First-principles data

interstitial O near the interface of Al2O3 on cation-terminated In0.5Ga0.5As(001), 0.7 Å into the In0.5Ga0.5As from interface 2, the lower cation-terminated (001) face of In0.5Ga0.5As against Al2O3, bonded to 1 As + 1 In at charge +2, bonded to 1 Al + 1 Ga + 1 In at charge -2 / HSE06 (remark: one site in one model; one charge is only metastable; this method missed its lab check) / transition level above valence band of amorphous Al2O3 (+1/0) 1.48 eV / transition level below conduction band of amorphous Al2O3 (+1/0) 3.96 eV
an O vacancy with 2 N in place of 2 O beside it near the interface of amorphous Al2O3 on amorphous SiO2, 0.6 Å into the amorphous Al2O3 from interface 1 / HSE06 (remark: one site in one model; includes a wider rearrangement of the stack; this method missed its lab check) / transition level above valence band of amorphous Al2O3 (0/-1) 4.28 eV